Simulation summary

Calculations on the (10-11) facet of NaIn<sub>2</sub> (P6/mmm) (11.1 Å film) with r²SCAN yield a WF of 3.4 eV.

With revPBE, we obtain for a (11-20) film of CrNbC<sub>2</sub> (about 7 Å thick (on the ordered crystal's own axes), with Hf for the outermost Cr) (remark: doubtful) a WF of 3.4 eV.

With WC, we obtain for the (001) facet of orthorhombic PtSi (Pnma) (12.0 Å film) a WF of 4.7 eV. Measurements on PtSi (Pnma) find a work function of 5.4 eV (300 K).

Calculations on the (11-20) facet of PtCoOSe (R3m) (9.4 Å film) with revPBE yield a WF of 4.7 eV.

With revPBE, we obtain for the (110) surface of NiSi2 (Fm-3m) (15.2 Å film) a WF of 4.5 eV. As measured, NiSi2 (Fm-3m) has a work function of 5.03 eV.

Calculations on the (110) facet of ScPdZnAl (F-43m) (6.8 Å film) with PBE yield a WF of 4.0 eV.

With PBEsol, we obtain for the (101) facet of RuNiSi<sub>4</sub> (P4/mmm) (6.4 Å film) a WF of 5.1 eV.

With r²SCAN, we obtain for the (100) facet of AgInSe<sub>2</sub> (P4/nmm) (5.9 Å film) a WF of 4.9 eV.

With PBEsol, we obtain for the (10-10) facet of ordered Sc<sub>0.5</sub>In<sub>0.5</sub>N (R-3m) (5.6 Å film) a WF of 4.6 eV.

Calculations on the (010) surface of RuPdGe2 (Pmn21) (11.6 Å film) with PW91 yield a WF of 4.7 eV.

Calculations on the (10-10) facet of C14 TaCo<sub>2</sub> (12.2 Å film) with PBEsol yield a WF of 4.4 eV.

Calculations on the (001) facet of Pd (13.8 Å film) with PBE yield a WF of 5.1 eV. As measured, Pd (Fm-3m) has a work function of 5.1 eV (approximate value, as contact metal).

Calculations on a (001) film of CoRu (about 12 Å thick, with Al for the outermost Ru) with PBEsol yield a WF of 4.7 eV.

With PBE, we obtain for the (100) facet of Ti<sub>4</sub>O<sub>5</sub> (I4/m) (6.6 Å film) a WF of 2.3 eV.

With PBEsol+D3(BJ), we obtain for the (010) facet of LiBC<sub>5</sub> (Amm2) (3.8 Å film) a WF of 5.4 eV.

With PBEsol, we obtain for the (010) facet of TiTaAl<sub>4</sub> (Amm2) (7.8 Å film) a WF of 4.4 eV.